Crystal  Symmetry  Case  Method  Result
Mn2TiGe  Fm-3m  -  r²SCAN  shear modulus 53 GPa; Young's modulus 134 GPa
AlSi3AsSe6  R3m  -  r2SCAN+rVV10  formation energy -0.5 eV per atom
CsDy2Ru6Ge4As2  I4/mmm  -  r²SCAN  volume 20 Å³ per atom
NaLi2Sb  Fm-3m  -  the study of doping limits (r2SCAN, against HSE06's band edges)  p-type doping limit above the valence-band top -0.85 eV; n-type doping limit below the conduction-band bottom 0.21 eV
Cu3MgCdIn3Si4S16  P-4  -  HSE06  calculated band gap 2.7 eV
ordered Hf2.5Zr1.5N  Ibam  -  r²SCAN  volume 19 Å³ per atom
In3N  Pm-3m  -  r²SCAN  density 5.62 g/cm³; energy above competing phases 844 meV/atom; cohesive energy 2.20 eV/atom; states at Fermi level 0.51 per eV per atom
W2CoSn  P4/nmm  -  r²SCAN  volume 17 Å³ per atom
Ga4As3N  P-43m  -  r²SCAN  calculated band gap 0.0 eV
KCuSc2S4  Cmcm  -  r²SCAN  shear modulus 39 GPa; Young's modulus 97 GPa
LiIn3As2Te2  P-4m2  -  r2SCAN+rVV10  net magnetic moment 0.0 μB per atom
YBiTiO6  P312  -  r2SCAN+rVV10  volume 13 Å³ per atom
Ti2CO  Fd-3m  -  r²SCAN  formation energy -2.0 eV per atom
Rb2CaF4  I4/mmm  -  r²SCAN  volume 20 Å³ per atom
Ba3Sn2Te6(01-12) slab  R-3c  -  r²SCAN  ionization potential 4.6 eV
Ag2Mg29GeO32  Cmmm  -  r²SCAN  formation energy -2.7 eV per atom
SrCu2Si2(112) slab  I4/mmm  -  PBEsol  work function 3.9 eV
Cs4ZnSe3  P-1  -  r2SCAN+rVV10  density 4.16 g/cm³; energy above competing phases 14 meV/atom; cohesive energy 2.88 eV/atom
Ba3Si4Te  Pnma  neutral Te vacancy  r²SCAN  change of the net moment by a vacancy 0.00 μB
MgTiVO4  P4122  -  r²SCAN  density 4.13 g/cm³; energy above competing phases -9 meV/atom; cohesive energy 6.19 eV/atom
Cr2Si9C9P4  R3m  -  r²SCAN  formation energy -0.3 eV per atom
Mg5Sn3P6Te2  I-43m  -  r2SCAN+rVV10  bulk modulus 57 GPa
Sr2Ga2O5  P2_1/c  -  r²SCAN  volume 15 Å³ per atom
PbAl2Si2O8  P-3  -  r²SCAN  net magnetic moment 0.0 μB per atom
LiRh8CuIn10(310) slab  P4/m  -  r2SCAN+rVV10  surface energy 1.3 J/m²
Na24AuV7Cl48  C2/m  -  HSE06  largest atomic moment 1.75 μB; magnetisation 0.01 T; lead of parallel spins over the best other order -3 meV per magnetic atom
YPb2Sn(010) slab  Cmcm  -  r²SCAN  surface energy 0.4 J/m²
Cs2ZnSnS4  Fddd  -  r2SCAN+rVV10  bulk modulus 17 GPa
BaCHF2  P-3  -  r2SCAN+rVV10  formation energy -2.6 eV per atom
CuAl2PN4  Pmn21  -  DD-r2SCANH with spin-orbit coupling  excess of the least direct gap over the band gap by DD-r2SCANH 0.25 eV
ZnReSiO2N2(110) slab  P-4m2  -  r²SCAN  ionization potential 4.1 eV
Sn2GeO6  Pbcn  -  the study of doping limits (r2SCAN, against HSE06's band edges)  p-type doping limit above the valence-band top 1.25 eV; n-type doping limit below the conduction-band bottom -1.98 eV